DFT results

When the (110) surface of Ta2Nb2CrN5 in I4mm (6.5 Å film) is calculated with r2SCAN (remark: not the ground state; doubtful: the cell's symmetry or starting geometry may have kept it from a lower structure), the surface energy is 1.49 J/m².
When the (010) monoclinic ZnMg₃Ca surface in P2₁/m (8.5 Å thick layer) is calculated with HSE06 (remark: doubtful: it includes the strain energy of another functional's geometry), the surface energy is 0.72 J/m².
We ran PBEsol on the (110) tetragonal ZnZrSc₂ surface in P4/mmm (4.5 Å thick layer) and found that its surface energy is 1.33 J/m².
We ran mBEEF on the (010) monoclinic Ga₃BNAs₃ surface in Cm (9.1 Å thick layer) (remark: doubtful: it includes the strain energy of another functional's geometry) and found that its surface energy is 0.20 J/m².
When the (010) orthorhombic TiHfSi surface in Pnma (7.3 Å thick layer) is calculated with r2SCAN, the surface energy is 2.30 J/m².
We ran r2SCAN+SOC on the (100) orthorhombic Ta₂Ge surface in Pnma (10.2 Å thick layer) (remark: doubtful: it includes the strain energy of another functional's geometry) and found that its surface energy is 3.13 J/m².
We ran r2SCAN on the (100) tetragonal AlAg surface in P4/mmm (12.8 Å thick layer) and found that its surface energy is 0.99 J/m².
We ran WC on the (001) tetragonal Rb surface in I4/mmm (5.3 Å thick layer) and found that its surface energy is 0.23 J/m².
We ran PBEsol on the (100) tetragonal MnMg₄STe₄ surface in I4̄ (4.9 Å thick layer) and found that its surface energy is 0.53 J/m².
When the (111) cubic UGe₃ surface in Pm3̄m (7.2 Å thick layer) is calculated with HSE06 (remark: doubtful: it includes the strain energy of another functional's geometry), the surface energy is 1.21 J/m².
We ran HSE06 on the (112̄0) rhombohedral CaRbCl₃ surface in R3c (11.3 Å thick layer) and found that its surface energy is 0.25 J/m².
When the (010) surface of NiSn2 in Pnma (6.0 Å film) is calculated with r2SCAN+rVV10, the surface energy is 0.94 J/m².
We ran MACE-MPA-0 (machine-learned potential) on the (101̄1) rhombohedral Hf₄C₃ surface in R3̄m (5.6 Å thick layer) and found that its surface energy is 2.84 J/m².
We ran HSEsol+SOC on the (110) tetragonal Al₃Rh₂Nb surface in P4/mmm (4.2 Å thick layer) (remark: doubtful: it includes the strain energy of another functional's geometry) and found that its surface energy is 2.14 J/m².
When the (100) orthorhombic InBaSb surface in Pnma (8.2 Å thick layer) is calculated with r2SCAN+D3(BJ)-ATM, the surface energy is 0.77 J/m².
We ran PET-MAD-S 1.6 (machine-learned potential) on the (11-20) surface of YZrB4 in P6/mmm (6.4 Å film) and found that its surface energy is 2.71 J/m².
We ran r2SCAN on the (100) monoclinic Zr₃Hf₂C₅ surface in C2/m (9.5 Å thick layer) and found that its surface energy is 3.93 J/m².
When the (100) surface of BaLaNO in Pca21 (11.1 Å film) is calculated with SevenNet-0 (machine-learned potential), the surface energy is 0.50 J/m².
We ran HSE06 on the (100) surface of SrCuZnGe2 in P4/nmm (8.6 Å film) (remark: doubtful: it includes the strain energy of another functional's geometry) and found that its surface energy is 0.82 J/m².
When the (010) surface of LuO2 in C2/m (3.6 Å film) is calculated with HSE06, the surface energy is 1.29 J/m².
When the (10-10) surface of Y3RuIn3Ge2 in P-62m (6.3 Å film) is calculated with r2SCAN, the surface energy is 1.16 J/m².
When the (110) tetragonal CrTa₃ surface in P4/mmm (4.5 Å thick layer) is calculated with r2SCAN, the surface energy is 2.73 J/m².
We ran PBEsol on the (101̄0) hexagonal IrBaO₃ surface in P6₃mc (14.8 Å thick layer) and found that its surface energy is 0.48 J/m².
We ran SevenNet-l3i5 (machine-learned potential) on the (001) monoclinic BiCa₂F surface in P2₁/c (10.3 Å thick layer) and found that its surface energy is 0.22 J/m².